When the CH2C(C)O* fragmentation step giving CH2* + CCO* on an Ru(10-11) slab is calculated with RPBE//rev-vdW-DF2 (remark: not checked against measurements), the reaction energy for separately adsorbed reactants and products is -0.56 eV.
When the fragmentation of surface-bound SiClN(C(CH3)(NCH(CH3)2))(CH(CH3)2) into the adsorbates N,N'-diisopropylacetamidinate and SiCl on the cobalt/silicon-terminated (110) face of CoSi2 (iPr-amd: N,N'-diisopropylacetamidinate) is calculated with rev-vdW-DF2 (remark: not checked against measurements), the reaction energy for separately adsorbed reactants and products is -0.65 eV.
We ran RPBE//rev-vdW-DF2 on the surface reaction NH3* + I* ⟶ NH2* + HI* on the Cu(111) slab (remark: not checked against measurements) and found that its reaction energy for separately adsorbed reactants and products is 2.15 eV.
We ran r²SCAN+rVV10//rev-vdW-DF2 on the surface reaction Mo(CH3)I3* + H* ⟶ MoI3* + CH4* on the Mo(110) slab (remark: this method puts whole depositions too far uphill; a bond is so stretched that an adsorbate may be little more than its pieces) and found that its reaction energy for separately adsorbed reactants and products is 0.42 eV.
We ran RPBE//rev-vdW-DF2 on the reaction AlH3Cl* → AlH2Cl* + H* on Al-terminated γ-TiAl(110) (remark: this method puts whole depositions too far uphill; a bond is so stretched that an adsorbate may be little more than its pieces) and found that its reaction energy for separately adsorbed reactants and products is -0.21 eV.
We ran optB88-vdW//r²SCAN+rVV10 on the reaction MoF6 → MoF5* + F* (opening one of the surface's Si-N bonds) on amorphous Si3N4 with 4.3×10¹⁴ cm⁻² NH2 and 4.3×10¹⁴ cm⁻² NH (1.16 nm² cell) (remark: not checked against measurements; its edge-sharing tetrahedra may be unusually reactive; one patch of a glass that a learned potential made; the slab has a lower form) and found that its reaction energy from the separated reactants to the adsorbed products is -1.87 eV.
When the reaction Rh(EtCp)(CO)2* → Rh(cyclo[C(CHCH3)CHCHCHCH])(CO)2* + H* on Rh(111) is calculated with r²SCAN+rVV10//rev-vdW-DF2 (remark: this method puts whole depositions too far uphill; a ligand is bound by another atom than usual; the slab's lower magnetic state isn't used), the reaction energy for separately adsorbed reactants and products is -1.08 eV.
We ran rev-vdW-DF2//r²SCAN+rVV10 on the etch step (*O)3Si(OH) + HCl(g) + H2O(g) → (*O)3SiCl + H2O(g) + H2O(g) (HCl replacing OH, with H2O as the proton's relay) on amorphous SiO2 surface bearing 4.1 OH per square nanometre (at a site where one Si atom starts bonded to O at 1.59, O at 1.61, O at 1.64, O at 1.65 Å, 1.45 nm² cell) (remark: not checked against measurements; one patch of a glass that a learned potential made; one site of one small amorphous model; the surface is metastable, as it has a lower form) and found that its overall reaction energy, separated reactants to separated products is 0.50 eV, its reaction energy from the separated reactants to the separated products, at the best site found is 0.39 eV, its reaction energy to the adsorbed products, referenced to the separated reactants, excluding desorption is -0.16 eV and its combined desorption energy of the two gas-phase products is 0.67 eV.
We ran r²SCAN+rVV10//rev-vdW-DF2 on the reaction cyclo[CH2CH2CHCHCH]* → CpH* + H* on Si-terminated MnP-type RhSi(011) (axes b < a < c) (remark: not checked against measurements) and found that its reaction energy for separately adsorbed reactants and products is -0.06 eV.
We ran optB88-vdW//rev-vdW-DF2 on the SiCl3CH2CHCH2* → SiCl2CH2CHCH2* + Cl* step on the Si-terminated IrSi(011) slab (axes b < a < c) (remark: not checked against measurements) and found that its reaction energy for separately adsorbed reactants and products is -1.48 eV.
When the reaction TiCpCl* → Ti(Cp)* + Cl* on Si-terminated C49-TiSi2(021) (axes a < c < b) is calculated with rev-vdW-DF2 (remark: this method puts whole depositions too far uphill; the surface itself rearranges), the reaction energy for separately adsorbed reactants and products is -0.25 eV.
We ran optB88-vdW//rev-vdW-DF2 on dissociation of adsorbed Si2Cl6 into SiCl2SiCl3* and Cl* on Si-terminated t-MoSi2(112) (tetragonal) (remark: not checked against measurements) and found that its reaction energy for separately adsorbed reactants and products is -1.53 eV.
We ran optB88-vdW//rev-vdW-DF2 on MoO(NH3)Cl4* → MoO(NH3)Cl3* + Cl* on the Mo/N-terminated β-Mo2N(001) surface (remark: this method puts whole depositions too far uphill) and found that its reaction energy for separately adsorbed reactants and products is -2.21 eV.
We ran r²SCAN+rVV10//rev-vdW-DF2 on amidine formation on Ir(111) via Me-amd(ad) + H2O(ad) → HMe-amd(ad) + OH(ad) (HMe-amd: N,N'-dimethylacetamidine, Me-amd: N,N'-dimethylacetamidinate) (remark: not checked against measurements) and found that its reaction energy for separately adsorbed reactants and products is 0.34 eV.
We ran HSE06-D3(BJ)//r²SCAN+rVV10 on the reaction PH2(tBu) → PH(tBu)* + H* (PH2(tBu) = (tert-butyl)phosphine) on bare Si0.5Ge0.5(100), with buckled dimers (p(2×2)) (1.22 nm² cell) (remark: not checked against measurements; one random arrangement of the alloy) and found that its reaction energy from the separated reactants to the adsorbed products is -2.12 eV.
When the reaction Si(CH3)2(OH)* → Si(CH3)2* + OH* on W(110) is calculated with optB88-vdW//rev-vdW-DF2 (remark: not checked against measurements), the reaction energy for separately adsorbed reactants and products is -0.06 eV.
We ran r²SCAN+rVV10//rev-vdW-DF2 on the reaction Zr(CH3)Cp2* → Zr(CH3)(Cp)* + (Cp)* on Si-terminated ZrSi2(021) (axes c < a < b) (remark: this method puts whole depositions too far uphill) and found that its reaction energy for separately adsorbed reactants and products is -0.18 eV.
We ran r²SCAN+rVV10 on the reaction O-H* + Ru(dmpd)2 → O-Ru(dmpd)* + Hdmpd (Ru(dmpd)2 = bis(2,4-dimethylpentadienyl)ruthenium) on hydroxylated m-ZrO2(-111) with 4.5 bridging OH/nm² (1.33 nm² cell) (remark: not checked against measurements) and found that its reaction energy from the separated reactants to the adsorbed products is -0.58 eV, its overall reaction energy, separated reactants to separated products is 0.94 eV, its net reaction energy with reactants and products at infinite separation and the surface annealed is 0.08 eV and its product desorption energy is 1.52 eV.
We ran HSE06-D3(BJ)//r²SCAN+rVV10 on the reaction APTES → Si(OEt)2(C3H8N)* + OEt* (with further changes of bonds; APTES = (3-aminopropyl)triethoxysilane) on a-HfO2 slab with 6.7 surface OH per nm² (1.19 nm² cell) (remark: not checked against measurements; one patch of a glass that a learned potential made; other bonds change too) and found that its reaction energy from the separated reactants to the adsorbed products is -2.61 eV.
When the reaction CH3CH(CH3)NH2* → CH3CH(CH3)NH* + H* on Al-terminated θ-CuAl2(001) is calculated with r²SCAN+rVV10//rev-vdW-DF2 (remark: not checked against measurements), the reaction energy for separately adsorbed reactants and products is -0.49 eV.
We ran optB88-vdW//rev-vdW-DF2 on SiCl3I(ads) → SiCl2I(ads) + Cl(ads) on Si-terminated NiSi2(111) (remark: not checked against measurements) and found that its reaction energy for separately adsorbed reactants and products is -1.13 eV.
When Al(CH3O)I2(ads) → Al(CH3O)I(ads) + I(ads) on Al-terminated Al3Ta(110) is calculated with rev-vdW-DF2 (remark: this method puts whole depositions too far uphill), the reaction energy for separately adsorbed reactants and products is 0.47 eV.
When the SiH3I* → SiH3* + I* step on the Si-terminated PtSi(011) slab (axes b < a < c) is calculated with optB88-vdW//rev-vdW-DF2 (remark: not checked against measurements), the reaction energy for separately adsorbed reactants and products is -1.35 eV.
When the reaction Ta(NMe2)5 → Ta(NMe2)4* + NMe2* (Ta(NMe2)5 = pentakis(dimethylamido)tantalum) on bare (100) face of TiN (1.16 nm² cell) is calculated with RPBE//r²SCAN+rVV10 (remark: not checked against measurements), the reaction energy with the products still adsorbed and the surface annealed, referenced to the separated reactants is 2.24 eV.